Calculations on an O atom (bonded to 2 In and 2 Zn at 2.02 to 2.24 Å) in amorphous In-Ga-Zn oxide (In:Ga:Zn = 4:2:3) (defect-free, quenched sample 4) with HSE06 on r2SCAN geometries (remark: such values missed their lab check; a learned potential made the glass; the sign means little, as η is near 1) yield a ¹⁷O QCC (C_Q) of -2.81 MHz.
Calculations on the reaction O-H* + SiMe3(NMe2) → O-SiMe3* + HNMe2 (first ligand exchange) on hydroxylated bixbyite In2O3(111), with 3.4 bridging OH per nm² (1.78 nm² cell) with HSE06-D3(BJ)//r2SCAN+rVV10 (remark: not checked against measurements) yield a ΔE_ads before reaction (negative if bound) of -1.06 eV, an energy of reaction between isolated reactants and isolated products of -0.37 eV, a reaction energy from separated reactants to separated products, best site found of -1.17 eV, a reaction energy from separated reactants to adsorbed products, before desorption of -0.95 eV and an E_des (product) of 0.58 eV.
With LDA on r2SCAN geometries, we obtain for glide on (0001) with slip vector 1/3[2-1-10] in Re in P6₃/mmc (remark: not checked against measurements) an unstable stacking energy, atoms relaxed only perpendicular to the fault plane of 1630 mJ/m².
Calculations on the gas-phase reaction SiMe2(OH)2 → SiMe2(OH) + OH with CCSD(T)//PBE0-D3(BJ) (remark: not checked against measurements) yield a bond-breaking enthalpy at 298 K of 561.9 kJ mol⁻¹.
With ωB97M-V/SMD//B3LYP-D4, we obtain for the aqueous cleavage of the Ge-Ge bond of GeH2(OH)-GeH3 (a cluster model of germanium) by HF (3 further explicit waters, etchant at 1 mol/L, associative path) (remark: this method missed its lab check; ωB97M-V's barriers for Ge and SiGe are far above those from measured etch rates) a Δ‡G at 25 °C (greatest increase from the reactants or any preceding local minimum) of 140.8 kJ mol⁻¹, a log10 of the Eyring rate constant per bond (s⁻¹) at 25 °C and 1 M etchant of -11.9 and a log k_2 (Eyring, per bond, k_2 in M⁻¹ s⁻¹, 25 °C, infinite dilution) of -11.9.
With r2SCAN+rVV10//rev-vdW-DF2, we obtain for adsorbed Al(CH₃)₂F on Rh(111) (remark: the same calculation in rev-vdW-DF2 missed its lab check on binding energies; some starts fell apart, so it may be short-lived; the slab's lower magnetic state isn't used) a harmonic Gibbs free energy of adsorption at 10 Pa and 200 °C of -1.09 eV, a harmonic Gibbs free energy of adsorption at 10 Pa and 300 °C of -0.82 eV and a harmonic Gibbs free energy of adsorption at 10 Pa and 400 °C of -0.55 eV.
Calculations on tungsten on the ruthenium sublattice at the γ_us configuration for (10-10) slip by 1/3[-12-10] in Ru in P6₃/mmc with r²SCAN yield a net atomic charge of W from Bader analysis, site nearest the fault plane of 0.88 e, a nearest-neighbour distance of W at the site closest to the fault plane of 2.545 angstrom, a net atomic charge of W from Bader analysis, far from the fault of 0.90 e, a d_NN(W) far from the fault of 2.652 angstrom and a relaxation volume far from the fault of 2.3 Å^3.
With DD-RSH-CAM, we obtain for Ce on Zn's site in ZnInGaO4 in R3m (remark: not checked against measurements) a zero-phonon line (ZPL) for hole capture at q = +1 of 3.34 eV, a reorganisation energy λ for hole capture by a centre of charge +1 of 1.31 eV, a mean energy of the phonons coupled to hole capture by a centre of charge +1 of 72 meV, a S (Huang–Rhys, lower bound) for h⁺ capture at q = +1 of 18.3, a ΔE_b (classical, nonradiative hole capture, q = +1) of 0.79 eV and a photoluminescence peak energy for radiative recombination of a valence-band hole with the defect in charge state +1 of 2.03 eV.
With DD-PBE0 on HSE06 geometries, we obtain for a C dopant on a N site complexed with a vacancy on the N sublattice in AlN (charge -1, spin 1/2, about Cs symmetry, nucleus: C with 4 Al at 1.90 to 1.92 Å, part of the defect, 3.54 Å from the atom with the most spin) an isotropic HFCC for ¹³C of -3.79 MHz, a ¹³C anisotropic hyperfine parameter b (A∥ = a + 2b) of 0.10 MHz and a N↑ − N↓ in the atom's Voronoi cell of -0.004 electrons.
With RPBE on r2SCAN geometries, we obtain for Co on Ta's site in Ta2N in P-31m (rich limits set by the pure elements or spontaneous vacancies, ignoring other compounds) (remark: not checked against measurements) a Co impurity formation energy in the Ta-rich limit, referenced to bulk Co of 2.20 eV and a Co impurity formation energy in the N-rich limit, referenced to bulk Co of 1.02 eV.
Calculations on the reaction [C4H9S]* + Ru(dmbd)(CO)3 → [C4H9S]Ru(dmbd)(CO)2* + CO (Ru(dmbd)(CO)3 = tricarbonyl(2,3-dimethylbutadiene)ruthenium) at a full inhibitor layer of butanethiol (bound by BuSH → C4H9S* + ½ H2; 5.6 per nm²) on bare TiN(100) (1.78 nm² cell) with r2SCAN+rVV10 (remark: not checked against measurements; from a constrained structure, not a true saddle; the reference layer relaxed to a lower form) yield a ΔE‡ relative to the separated reactants of 4.68 eV.
Calculations on the gas-phase oxidative addition of HI to Rh(CH₂CHCH₂)(CO)₂ to form RhH(CH₂CHCH₂)I(CO)₂ with transition-state theory with Eckart tunneling on r2SCAN-D4//ωB97X-D3(BJ) (remark: the same calculation in ωB97M-V missed its lab check on rates; part of the path wasn't followed, so the barrier may be higher; overstated, as the saddle lies below the reactants; may be far slower at low pressure) yield a log10 of the high-pressure-limit rate constant (cm³ molecule⁻¹ s⁻¹) at 100 °C of -11.6, a log10 of the high-pressure-limit rate constant (cm³ molecule⁻¹ s⁻¹) at 200 °C of -12.0, a log10 of the high-pressure-limit rate constant (cm³ molecule⁻¹ s⁻¹) at 300 °C of -12.3 and a log10 of the high-pressure-limit rate constant (cm³ molecule⁻¹ s⁻¹) at 400 °C of -12.5.
Calculations on Ga/Sb-substituted TiO₂ with the α-PbO₂ crystal structure (1 Ti-site Ga and 1 Ti-site Sb per 8 f.u.) (lowest in energy of the arrangements tried, cell shape and volume relaxed, space group C2) with HSE06 on r2SCAN+rVV10 geometries (remark: not checked against measurements; the α-PbO2-type cell's phonons weren't tested) yield a computed E_gap of 3.88 eV.
With optB88-vdW//rev-vdW-DF2, we obtain for bond cleavage in Ta(NH₃)Br₃* yielding Ta(NH₂)Br₃* + H* on ε-TaN(10-11) terminated by N atoms (remark: the same calculation in rev-vdW-DF2 missed its lab check) an intrinsic activation energy of the surface step, from the adsorbed reactant of 1.00 eV.
Calculations on the reaction of Ir(CH₂CHCH₂)* with H* forming Ir* and CH₃CHCH₂* on Ir(211) with r2SCAN+rVV10//rev-vdW-DF2 (remark: the same calculation in rev-vdW-DF2 missed its lab check; only an estimate, as no saddle converged) yield an E_a relative to separately adsorbed reactants of 1.07 eV.
Calculations on the ligand transfer F* + HCOOH → HCOO* + HF, which hands HCOO to a top Zn atom (originally bonded to 4 F and 1 O) on F-terminated wurtzite ZnO(10-10) with 11.9 F/nm² (1.34 nm² supercell) with transition-state theory on HSE06-D3(BJ)//r2SCAN+rVV10 (remark: r2SCAN+rVV10 missed its lab check on barriers; a lower path may exist; the products lie above the transition state; the surface is metastable, as it has a lower form) yield a log10 of the rate per empty site in s⁻¹ for gas-phase reactant at 1 Torr crossing the barrier at 250 °C of 4.6, a log10 of the rate per empty site in s⁻¹ for gas-phase reactant at 1 Torr crossing the barrier at 350 °C of 3.9, a log10 of the kinetic constant in s⁻¹ for the adsorbed molecule passing over the barrier at 150 °C of 6.3, a log10 of the kinetic constant in s⁻¹ for the adsorbed molecule passing over the barrier at 250 °C of 7.4 and a log10 of the kinetic constant in s⁻¹ for the adsorbed molecule passing over the barrier at 350 °C of 8.2.